Calculated properties

With r²SCAN+rVV10, we obtain for RbAgPuCl5 [#15] an electron effective mass along the c axis of 8.6 m_e.
With DFT-r2SCAN, we obtain for Cu2ZnSiTe3S [Cm] an electron effective mass in a direction tilted 8 degrees from the a axis of 0.19 m_e, an electron m* (∥ b) of 0.32 m_e and a me* (8° from c*) of 0.35 m_e.
With DFT-r2SCAN, we obtain for RbTlGeO3 [P-1] an electron effective mass me* at 8° to [1−11] of 0.51 m_e, an electron effective mass me* at 3° to [1−1−1] of 0.75 m_e and an electron effective mass me* at 17° to [110] of 1.3 m_e.
Calculations on marsturite (NaCaMn3Si5O14(OH)) with r²SCAN+U yield an electron effective mass me* at 11° to [1−1−1] of 0.44 m_e, an electron effective mass me* at 24° to [1−11] of 0.45 m_e and an electron effective mass me* at 6° to [110] of 0.47 m_e.
Calculations on SrCaCu2O4 [I4/mmm] with DFT-r2SCAN yield a me* in the ab plane of 0.54 m_e and an electron effective mass along the c axis of 4.9 m_e.
With DFT-r2SCAN, we obtain for Na2LiVS4 [Pmn21] an electron m* (∥ b) of 2.0 m_e, an electron effective mass along a of 3.2 m_e and an electron effective mass along the c axis of 3.6 m_e.
With r²SCAN+rVV10, we obtain for SnSb4Se7 [#164] a me* in the ab plane of 0.17 m_e and an electron effective mass along the c axis of 0.31 m_e.
With r²SCAN+rVV10, we obtain for Rb2Ca2BiP [#99] a me* in the ab plane of 0.22 m_e and an electron effective mass along the c axis of 0.29 m_e.
Calculations on Y3CrS6 [#58] with DFT-r2SCAN yield an electron effective mass along the c axis of 0.33 m_e, an electron effective mass along a of 0.63 m_e and an electron m* (∥ b) of 0.65 m_e.
Calculations on Pb2FeO2BrCl [#8] with r²SCAN+U+rVV10 yield an electron effective mass in a direction tilted 6 degrees from the a axis of 0.27 m_e, an electron m* (∥ b) of 0.47 m_e and a me* (6° from c*) of 0.87 m_e.
Calculations on Nd3O3(PO4) [C2/m] with DFT-r2SCAN yield an electron m* (∥ b) of 0.76 m_e, an effective electron mass m*e (∥ [10−1]) of 0.77 m_e and an electron effective mass me* at 3° to [101] of 0.85 m_e.
With DFT-r2SCAN, we obtain for Rb5PaO5 [#15] an electron m* (∥ b) of 0.62 m_e, an electron effective mass in a direction tilted 15 degrees from the a axis of 0.88 m_e and a me* (15° from c*) of 0.98 m_e.
With r²SCAN+rVV10, we obtain for WMoSe4 [#164] a me* in the ab plane of 0.64 m_e and an electron effective mass along the c axis of 1.4 m_e.
Calculations on SiNCl [#29] with r²SCAN+rVV10 yield an electron effective mass along the c axis of 0.54 m_e, an electron m* (∥ b) of 0.80 m_e and an electron effective mass along a of 1.4 m_e.
With r²SCAN+rVV10, we obtain for K4Au2BiSb [Amm2] an electron effective mass along a of 0.17 m_e, an electron m* (∥ b) of 0.66 m_e and an electron effective mass along the c axis of 0.81 m_e.
With DFT-r2SCAN, we obtain for Ca2BN2Cl [#166] a me* in the ab plane of 0.43 m_e and an electron effective mass along the c axis of 0.58 m_e.
Calculations on RaPtCl5 [#15] with r²SCAN+rVV10 yield an electron effective mass along the c axis of 0.040 m_e and an electron m* (∥ b) of 7.7 m_e.
Calculations on Cs3PdCl5 [P4/mbm] with r²SCAN+rVV10 yield an electron effective mass along the c axis of 7.7 m_e.
With r²SCAN+rVV10, we obtain for Ta3SeI4Br3 [#156] a me* in the ab plane of 4.9 m_e and an electron effective mass along the c axis of 1.1 m_e.
Calculations on BaAs [C2/m] with r²SCAN+rVV10 yield an electron effective mass me* at 17° to [101] of 0.48 m_e, an electron m* (∥ b) of 0.74 m_e and an electron effective mass me* at 26° to [10−1] of 1.1 m_e.
Calculations on Rb2PbSnO4 [#31] with DFT-r2SCAN yield an electron effective mass along a of 0.47 m_e, an electron effective mass along the c axis of 1.0 m_e and an electron m* (∥ b) of 1.4 m_e.
Calculations on Al5C3N [P63/mmc] with DFT-r2SCAN yield a me* in the ab plane of 0.30 m_e and an electron effective mass along the c axis of 0.62 m_e.
Calculations on TlAgFeBr4 [I-4] with r²SCAN+U+rVV10 yield a me* in the ab plane of 42 m_e and an electron effective mass along the c axis of 42 m_e.
Calculations on Ba2NdCu2NbO8 [#123] with DFT-r2SCAN yield a me* in the ab plane of 0.71 m_e and an electron effective mass along the c axis of 4.3 m_e.